{"compound": "Ta₂Si (ditantalum silicide)", "space_group": "I4/mcm", "system": "freestanding [001]-oriented nanowire, 0.85 nm in diameter,, 18 atoms per unit cell, composition Ta₁₂Si₆, T = 300 K, transport along the wire axis", "method": "PBEsol + non-self-consistent spin-orbit coupling on rescaled r2SCAN geometries", "remark": "not checked against measurements; functionals differ widely on its moments", "ballistic conductance [G₀]": 2.02, "ballistic conductance per cross-sectional area [×10¹⁵ S/m²]": 0.276, "ratio to the bulk's ballistic conductance per area": 0.853, "ratio to the bulk's conductivity (at the same constant relaxation time)": 0.339}